Computed values

We ran r2SCAN on Ca4Cu3Al (Pmm2) and found that its mean energy of a set of vacancies is 0.71 eV.

We ran PBEsol on Nb2CrB2 (P4/mbm) and found that its formation energy is -0.69 eV per atom.

When BaBiHf7O16 (No. 1) is calculated with r2SCAN0, the calculated band gap is 2.74 eV.

When Ti5CuBi3 (No. 193) is calculated with r2SCAN+rVV10, the formation energy is -0.25 eV per atom.

When MgPd6Pb (No. 123) is calculated with r2SCAN, the density is 11.24 g/cm³, the energy above competing phases is 12 meV/atom, the cohesive energy is 4.02 eV/atom and the states at Fermi level is 0.67 per eV per atom.

When CaMgO2 (calcium magnesium dioxide) (No. 166) is calculated with HSE06, the calculated least direct gap is 6.12 eV.

When La3CrSi6O18 (No. 149) is calculated with r2SCAN, the formation energy is -3.15 eV per atom.

We ran r2SCANh on SrNb2O4 (Pbcm) and found that its volume is 13.3 Å³ per atom.

We ran r2SCAN on CaCu6O8 (No. 225) (remark: the magnetic order is undecided) and found that its largest atomic moment is 0.46 μB, its magnetisation is 0.12 T, its size of the spin polarisation at Fermi level is 42 % and its lead of parallel spins over the best other order is -10 meV per magnetic atom.

When Au2CdIn (Pm) is calculated with r2SCAN, the density is 12.60 g/cm³, the energy above competing phases is 20 meV/atom, the cohesive energy is 2.81 eV/atom and the states at Fermi level is 0.31 per eV per atom.

We ran HSE06 on CaTm2Se4 (Pnma) (remark: 4f moments left out) and found that its net magnetic moment is 0.00 μB per atom.

When BiSb2 (No. 164) is calculated with HSE06 with spin-orbit coupling, the calculated band gap is 0.00 eV.

When FeCo8 (No. 139) is calculated with r2SCAN+rVV10, the bulk modulus is 212 GPa.

When Sc5N4 (R-3m) is calculated with PBEsol, the bulk modulus is 153 GPa.

When Ga2V3O8(1 1 0) (No. 64) is calculated with r2SCAN, the surface energy is 1.31 J/m².

When TiFe31Pd32 (I4/mmm) is calculated with r2SCAN, the density is 9.79 g/cm³, the energy above competing phases is 18 meV/atom, the cohesive energy is 4.52 eV/atom and the states at Fermi level is 0.60 per eV per atom.

When RbNpO3 (No. 221) is calculated with r2SCAN, the formation energy is -2.95 eV per atom.

When AgCuSnTe3 (P21/m) is calculated with r2SCAN+rVV10, the shear modulus is 12 GPa and the Young's modulus is 33 GPa.

We ran r2SCAN on K2Ge2Si2O7 (No. 164) and found that its formation energy is -2.38 eV per atom.

We ran HSE06 on Ba3ZnO4 (R-3c) and found that its complexity factor of the electrons in HSE06 is 2.3, its electron mass in HSE06, in the lightest direction is 0.78 mₑ, its electron mass in HSE06, in the heaviest direction is 1.55 mₑ, its least vertical distance from the electrons' band to the next, near its edge, in HSE06 is 0.61 eV, its assured complexity factor of the electrons in HSE06 is 2.3 and its assured density-of-states mass of the electrons in HSE06 is 1.63 mₑ.

When Be2Sn2As3P (No. 5) is calculated with a fit to the RPA's screening (on r2SCAN's bands), the inverse range of the screening is 1.21 Å⁻¹.

When NaSnF5 (C2/c) is calculated with r2SCAN, the formation energy is -2.83 eV per atom.

We ran r2SCAN on the (113) surface of HoPd5Si (P4/mmm) and found that its work function is 4.21 eV.

We ran r2SCAN on CaSc2O4 (calcium scandium oxide) (No. 62) and found that its depth of the self-trapped hole's level is 1.28 eV, its hole self-trapping energy is 0.26 eV and its depth of the level of a hole self-trapped on O is 1.28 eV.

We ran r2SCAN on zinc-blende boron monophosphide(1 1 0) (No. 216) and found that its surface energy is 2.10 J/m².

When K4CrO4 (P-1) is calculated with r2SCAN (remark: the magnetic order is undecided), the net magnetic moment is 0.00 μB per atom.

We ran r2SCAN on VNiGa (No. 194) and found that its shear modulus is 75 GPa and its Young's modulus is 194 GPa.

When TaMn3 (No. 156) is calculated with PBEsol (remark: 28% if the elements aren't told apart), the share of the equilibrium shape on its main form of face is 18 %.

When EuZnSn3(1 1 2) (No. 107) is calculated with r2SCAN+rVV10, the surface energy is 0.57 J/m².

We ran G₀W₀@r2SCAN on K2TiSi3O9 (No. 176) and found that its calculated band gap by G0W0 is 6.47 eV.

We ran r2SCAN+rVV10 on CaSbF5 (Cmcm) and found that its shear modulus is 28 GPa and its Young's modulus is 73 GPa.

We ran r2SCAN on SnIrSe (P21/c) and found that its volume is 20.4 Å³ per atom.